{"compound": "amorphous InGaZnO4 of low density (5.53 g/cm³)", "system": "O atom (neighbours Ga at 1.86 Å (which has 4 O), Zn at 1.94 Å (4 O), Zn at 2.06 Å (4 O), Zn at 2.09 Å (5 O); 2.32 Å from the defect) at an O vacancy (charge +2; the missing O was bonded to 1 In and 3 Zn; nearest metals Zn at 2.1 Å, In at 2.2 Å, Zn at 2.7 Å, Zn at 2.8 Å and Ga at 3.3 Å)", "method": "HSE06 ΔSCF on r2SCAN geometries", "remark": "not checked against measurements; a learned potential made the glass; without the cell's charged background, about 0.2 eV higher per unit of positive charge", "O 1s XPS binding energy shift vs. the mean over O atoms in the defect-free film [eV]": 0.90}